At the DFT (LDA) level, cubic SrPtF6 (space group Fm-3m) (+1.5% biaxial strain parallel to (001)) shows an atomic volume of 19.8 Å3/atom.
At the DFT-PBEsol level, cubic TbRu4Au (space group F-43m) shows an atomic volume of 16.1 Å3/atom.
At the BEEF-vdW level, orthorhombic V4CoNi3Si4 (space group Pmm2) (under 8 GPa) shows a calculated VBM–CBM gap of 0.00 eV.
According to DFT (r2SCAN), monoclinic Sr4Mg4SnGe3 (space group Pm) has an average first-shell bond length around the Ge site of 3.089 Å.
According to DFT (r2SCAN), tetragonal GdSCl (space group P4/nmm) has a magnetic moment per atom of 2.33 Bohr magnetons per atom.
According to PET-OMAD-S (machine-learned potential), monoclinic Ba3In2Ge4 (space group C2/m) has an atomic volume of 28.3 Å3/atom.
According to rVV10, monoclinic C16H10HgN4S4 (space group C2) ((001)-plane biaxial strain: -2.4%, cell clamped out of plane) has a strain energy per atom of 1.310 meV atom⁻¹ and a mean in-plane stress σ∥ (positive = tensile) of -0.864 GPa.
According to PET-OMAD-S (machine-learned potential), hexagonal RbBeSb (space group P63/mmc) has a G_VRH of 24.82 GPa, a Young's modulus (Voigt–Reuss–Hill average) of 59.06 GPa, an elastic constant C11 of 91.16 GPa, an elastic constant C12 of 18.23 GPa, an elastic constant C13 of 8.40 GPa and an elastic constant C33 of 48.90 GPa.